Simulation summary

When Ag3W on top of a-SiO2 is calculated with r²SCAN (remark: a learned potential made the glass), the effective work function is 3.950 eV, the work function of the separated electrode is 4.074 eV and the unrelaxed work of separation is 0.235 J/m².

We ran r²SCAN+rVV10 on WC(10-10) [P-6m2] covered by SrF2(111) [Fm-3m] (remark: this method missed its lab check) and found that its out-of-plane static dielectric constant of the film material (bulk value) is 6.49 and its bulk electronic dielectric constant of the film material normal to the interface is 2.18.

We ran r²SCAN+rVV10 with HSE06 band edges on ErAs(100) [Fm-3m]/WS2(0001) [P63/mmc] (remark: this method failed a lab check: a barrier's change between two metals on one substrate; 4f levels left out) and found that its n-type barrier height is 0.25 eV and its p-type barrier height is 1.26 eV.

We ran r²SCAN+rVV10 on I4/mmm Na4OI2(001) on R-3m MgCN2(01-12) and found that its work per unit area to separate the interface into two free surfaces is 0.22 J/m², its minimum atom–atom distance between film and substrate is 3.01 Å and its dipole-induced potential shift at the interface is 0.26 eV.

When the junction between KNb0.25Sb0.75O3 and NaTaO3, (001) orientation, at the in-plane lattice constant of NaTaO3 is calculated with a dielectric-dependent hybrid + SOC (remark: this method failed a lab check: barrier for electrons), the band offset CBM(NaTaO3) − CBM(KNb0.25Sb0.75O3) is 0.969 eV.

We ran r²SCAN+rVV10 on RuTe2(100) [Pa-3] covered by TiN(100) [Fm-3m] and found that its minimum atom–atom distance between film and substrate is 2.92 Å and its dipole-induced potential shift at the interface is -1.75 eV.

We ran r²SCAN+rVV10 on SrTiO3(110) [Pm-3m] covered by MoTe2(001) [P21/m] (remark: this method failed a lab check: work of separation) and found that its work per unit area to separate the interface into two free surfaces is 0.32 J/m².

When a Pt/BP(001) Schottky contact is calculated with r²SCAN, the specific interfacial energy is -0.64 J/m².

We ran r²SCAN+rVV10 with HSE06 band edges on Cu(111) on YPO4(100) (zircon structure) and found that its n-type barrier height is 3.61 eV.

When I4/mmm In(001) on Fm-3m K2Se(111) is calculated with r²SCAN+rVV10, the minimum atom–atom distance between film and substrate is 2.91 Å and the dipole-induced potential shift at the interface is 2.59 eV.

When As in place of Ge at the interface of PdGe(001) on Ge(111) (1.2×10¹⁴ per cm²) is calculated with r²SCAN (remark: an idealized interface; this method failed its lab check), the energy with respect to the main interfacial site when replacing Ge in the germanium interior is 1.02 eV, the relative energy ΔE (Ge site, Ge atomic layer 6, main interface site = 0) is 0.87 eV, the relative energy (Ge site in the 3rd Ge atomic layer vs. main interface site) is 0.65 eV, the energy change on moving the impurity from the main interface site to a substitutional site in the first germanium atomic layer is 0.41 eV, the site energy w.r.t. the main interface site (substituting for Ge, 1st PdGe atomic layer) is 0.00 eV and the E(Ge site, bulk PdGe) − E(main interface site) is 0.57 eV.

When 6H SiC(0001)B/ZnGeN2(100) [Pna21] is calculated with r²SCAN+rVV10 with HSE06 band edges, the band offset VBM(SiC) − VBM(ZnGeN2) is 0.85 eV and the band offset CBM(SiC) − CBM(ZnGeN2) is 0.50 eV.

We ran r²SCAN+rVV10 with HSE06 band edges on Al2O3(0001) [R-3c]/AlAs(111)A [F-43m] and found that its band offset VBM(Al2O3) − VBM(AlAs) is -3.50 eV and its band offset CBM(Al2O3) − CBM(AlAs) is 2.72 eV.

When Fm-3m LaSb(100) on Pc Ag2ZnSiS4(010) is calculated with r²SCAN+rVV10 (remark: this method failed a lab check: work of separation), the work per unit area to separate the interface into two free surfaces is 0.70 J/m².

When the Ti3C2Cl2–ML ZrS2 interface is calculated with r²SCAN+rVV10, the unrelaxed work of separation W_sep is 0.246 J/m², the interface distance d is 3.302 Å, the contact work function is 4.545 eV and the vacuum level change (sheet-covered minus bare surface) is 0.770 eV.

When MoSi2(101) [I4/mmm] covered by Y5Si3(10-10) [P63/mcm] is calculated with r²SCAN+rVV10, the work per unit area to separate the interface into two free surfaces is 3.34 J/m², the minimum atom–atom distance between film and substrate is 2.68 Å and the work function difference (Y5Si3 minus MoSi2) is -2.12 eV.

When the V(110)–ML phosphorene interface is calculated with r²SCAN+rVV10 (remark: the sheet didn't stay whole), the unrelaxed work of separation W_sep is 5.917 J/m², the interface distance d is 1.737 Å, the contact work function is 4.931 eV and the vacuum level change (sheet-covered minus bare surface) is -0.513 eV.

We ran r²SCAN on crystalline Tc on top of a-HfO2, with 4.5 O/nm² at the interface (remark: a learned potential made the glass) and found that its work function of the separated electrode is 5.482 eV and its unrelaxed work of separation is 2.668 J/m².

When Fm-3m Al(111) on Fd-3m Si(111) is calculated with r²SCAN+rVV10, the minimum atom–atom distance between film and substrate is 2.50 Å.

We ran r²SCAN+rVV10 with HSE06 band edges on CdSnAs2(100) [I-42d]/CdSe(100) [F-43m], coincidence cell 3 (remark: not checked against measurements) and found that its band offset VBM(CdSnAs2) − VBM(CdSe) is 0.65 eV and its band offset CBM(CdSnAs2) − CBM(CdSe) is -0.55 eV.

When a ZrNBr/PtSSe heterobilayer is calculated with r²SCAN+rVV10 with HSE06 band edges, the band offset CBM(ZrNBr) − CBM(PtSSe) is -0.557 eV.

When AlP(110) [F-43m] covered by W(100) [Pm-3n] is calculated with r²SCAN+rVV10, the minimum atom–atom distance between film and substrate is 2.42 Å and the dipole-induced potential shift at the interface is 0.45 eV.

We ran r²SCAN with HSE06 band edges on Nb5Si3 on Si(001), with segregated Se (remark: this method failed its lab check) and found that its n-type barrier height is 0.33 eV and its p-type barrier height is 0.79 eV.

We ran r²SCAN+rVV10 on BaTiO3(100) [P4mm] covered by ZrPtGe(100) [Pnma] and found that its minimum atom–atom distance between film and substrate is 2.15 Å and its dipole-induced potential shift at the interface is -0.78 eV.